DFT results

Formula & Space group & Method & Remark & Transverse speed of sound in a polycrystal [km/s] & Elastic Debye temperature [K] \\
\hline
Ga$_{3}$AlBP$_{5}$ & R3m & DFT-PBEsol & - & 3.923 & 490.6 \\
GaAl$_{4}$N$_{5}$ & R3m & DFT-PBEsol & - & 5.489 & 825.0 \\
Cs$_{2}$HgIBr$_{3}$ & Immm & DFT-PBEsol & - & 0.993 & 96.25 \\
GeSnSSe & Cm & DFT (r2SCAN) & doubtful: it relaxed to a cell whose proportions differ from the given one's by over 8% & 1.673 & 187.3 \\
GeSi$_{5}$ & Imm2 & DFT (r2SCAN) & - & 4.845 & 582.4 \\
Sc$_{6}$Si$_{2}$Te$_{3}$Se & C2 & PET-MAD-S 1.6 (machine-learned potential) & - & 3.104 & 358.2 \\
ordered MgZn$_{0.5}$Cd$_{0.5}$TiO$_{4}$ & Imm2 & DFT-PBEsol & - & 3.489 & 521.2 \\
LiGaSTe & I212121 & DFT-PBEsol & - & 2.086 & 240.5 \\
Au$_{4}$Se$_{4}$Br$_{3}$Cl & P1 & PET-OMAD-S+D3(BJ) (machine-learned potential) & - & 1.222 & 140.1 \\
TiAuZnGa & Pmmm & DFT-PBEsol & - & 2.357 & 316.1 \\
CdSb$_{2}$ & Pna2$_{1}$ & DFT (r2SCAN) & - & 1.746 & 176.0 \\
Nb$_{2}$Co$_{5}$Rh & I4/mmm & PET-OMat-S (machine-learned potential) & - & 3.503 & 497.7 \\